Calculated properties

r2SCAN+rVV10 gives a lone Cu ad-atom on Ag(111) a nearest Ag neighbor distance at the minimum-energy binding site of 2.52 angstrom, an adatom height at the lowest-energy site, relative to the outermost atom of the clean surface of 1.85 angstrom, a Bader charge at the preferred adsorption site of 0.05 e, a magnitude of the adatom's Hirshfeld magnetic moment (spin only) at the lowest-energy site of 0.00 μB and an energy in the hcp hollow less that in the fcc hollow of 0.010 eV.